At the DD-PBE0 on HSE06 geometries level, N on O's site next to N on O's site in MgO (space group Fm-3m) (charge -1, spin 1/2, about D2h symmetry, nucleus: Mg with 5 O at 2.11 to 2.13 Å and 1 N at 2.12 Å, 2.12 Å from the atom with the most spin, mean of 4 alike) shows a CQ(²⁵Mg) of -3.95 MHz and a spin-up minus spin-down electron count in the atom's Voronoi cell of 0.014 electrons.